Calculated properties

| Formula | Case | Functional | Remark | Result |
|---|---|---|---|---|
| SiO2(101) surface (α-cristobalite) bearing 4.9 OH/nm² as single silanols | reaction O-Ru(EtCp)* + O3 → O-Ru(EtCpO3)* (oxidant's insertion; following O-H* + Ru(EtCp)(dmpd) → O-Ru(EtCp)* + Hdmpd; the grafted Ru is bonded to one O and one OH of the surface; dmpd = 2,4-dimethylpentadienyl), cell cross-section 1.63 nm² parallel to the surface | r2SCAN+rVV10 | not checked against measurements; a spin crossing wasn't calculated; its electronic state is in doubt; one determinant describes ozone poorly | transition-state energy (relative to the separated reactants) -0.51 eV; reverse barrier 0.90 eV |
| clean Ru(0001) | reaction RuCpEt(CO)2 → Ru(C5H5)Et(CO)* + CO* (RuCpEt(CO)2 = dicarbonyl(cyclopentadienyl)(ethyl)ruthenium) at a full inhibitor layer of (dimethylamino)trimethylsilane (bound by SiMe3(NMe2) → SiC5H14N* + ½ H2; 1.9 per nm²), less one molecule per cell,, cell footprint 1.57 nm² | rev-vdW-DF2//r2SCAN+rVV10 | not checked against measurements | transition-state energy (relative to the separated reactants) -2.26 eV; activation barrier (from the adsorbed state) 0.55 eV; shift of the transition-state energy by the inhibitor (inhibited less uninhibited surface, each at its best site) 0.39 eV; reaction energy (from the separated reactants to the adsorbed products) -2.77 eV |
| amorphous HfO2 with 6.7 OH per nm² | reaction O-H* + Hf(NMe2)4 → O-Hf(NMe2)3* + HNMe2 (Hf(NMe2)4 = tetrakis(dimethylamido)hafnium) at a full inhibitor layer of methanethiol (bound by MeSH + OH* → CH3S* + H2O; 3.3 per nm²), 1.19 nm² cell | ωB97M-V//r2SCAN+rVV10 | not checked against measurements; from a constrained structure, not a true saddle; one patch of a glass that a learned potential made | transition-state energy (relative to the separated reactants) -1.50 eV; shift of the transition-state energy by the inhibitor (inhibited less uninhibited surface, each at its best site) 0.63 eV |
| a-Si3N4 with 4.3 NH2/nm² and 4.3 NH/nm² | reaction N-H* + TiCl4 → N-TiCl3* + HCl at a full inhibitor layer of acetic acid (bound by AcOH + NH2* → C2H3O2* + NH3; 4.3 per nm²), cell footprint 1.16 nm² | rev-vdW-DF2//r2SCAN+rVV10 | not checked against measurements; its edge-sharing tetrahedra may be unusually reactive; one patch of a glass that a learned potential made; the slab has a lower form | transition-state energy (relative to the separated reactants) 0.50 eV; activation barrier (from the adsorbed state) 1.29 eV; reaction energy (from the separated reactants to the adsorbed products) 0.11 eV; reaction energy (from the separated reactants to the separated products) 0.21 eV |
| clean W(110) | reaction MoO2Cl2 → MoO2Cl* + Cl* at a full inhibitor layer of butanethiol (bound by BuSH → C4H9* + S* + ½ H2; 2.7 per nm²), cell footprint 1.48 nm² | optB88-vdW//r2SCAN+rVV10 | not checked against measurements; the inhibitors move aside, over an unknown barrier; the top may be a constrained point on the way into the layer | transition-state energy (relative to the separated reactants) -0.08 eV |
| amorphous Al2O3 with 7.2 OH/nm² | reaction [C5H7O2]* + Mo(MeCp)(CO)2(NO) → [C5H7O2]Mo(MeCp)(CO)(NO)* + CO (Mo(MeCp)(CO)2(NO) = dicarbonyl(methylcyclopentadienyl)(nitrosyl)molybdenum) at a full inhibitor layer of acetylacetone (enol) (bound by Hacac + OH* → C5H7O2* + H2O; 3.6 per nm²), cell footprint 1.11 nm² | optB88-vdW//r2SCAN+rVV10 | not checked against measurements; an unconfirmed saddle; one patch of a glass that a learned potential made; the slab has a lower form | transition-state energy (relative to the separated reactants) 0.75 eV; activation barrier (from the adsorbed state) 1.53 eV |